Calculated properties

1. ordered Hg0.5Mg0.5S (space group P3m1): rSCAN electron effective mass 0.16 m_0
2. LaYIn2O6 (space group P4/mmm), at 1.5 GPa: GGA-PBEsol cell volume per atom 13.6 Å3/atom